La2AgP2O in C2/m, monoclinic
functional: DFT-r2SCAN
lattice constant a: 15.31 Å
lattice constant b: 4.341 Å
lattice constant c: 10.16 Å
density: 6.048 g/cm³
mean distance to the nearest neighbour: 2.400 Å
β of the conventional cell: 131.0 °

YTlSe2 in P63/mmc, +2% biaxial strain in the (0001) plane
functional: DFT-r2SCAN
lattice constant a: 4.242 Å
lattice constant c: 15.34 Å
density: 6.268 g/cm³
mean distance to the nearest neighbour: 3.012 Å
shortest distance from Y to its first shell of neighbours: 2.900 Å
longest distance from Y to its first shell of neighbours: 2.900 Å
lab value: unstrained YTlSe2 (monoclinic): density = 6.34 g/cm³ (X-ray)